First-principles data

the reaction TiCpNCl2* → TiCpNCl* + Cl* on N/Ti-terminated TiN(100)
functional: rev-vdW-DF2
breaking Ti-Cl bond distance at the TS: 2.71 Å
ν_imag of the transition state (magnitude, slab frozen): 25 cm-1
Q_ads^TS (Bader, net): -1.16 e
ZPE(TS) − ZPE(reactant state): 0.00 eV